trimethyl(pyrrolidino)silane adsorbed on dried amorphous SiO2, with strained, exposed Si and 1.4 free OH per nm², coverage 0.69 per nm², intact
functional: r2SCAN+rVV10
remark: one small patch, and a learned potential made the glass; the surface is metastable, as it has a lower form
deformation energy of the surface: 1.32 eV
deformation energy of the adsorbate: 0.48 eV
interaction energy of the deformed adsorbate and surface: -3.71 eV
nonlocal dispersion term of the adsorption energy: -0.62 eV